Calculated properties

Task: estimate the r²SCAN result for orthorhombic Zr3AlO [Cmcm].
Answer: width of the hyperbolic range of photon energy 0.00 eV, chroma C* 2, lightness L* 76, redness a* -1, yellowness b* 2 and least plasma energy over polarisations 1.90 eV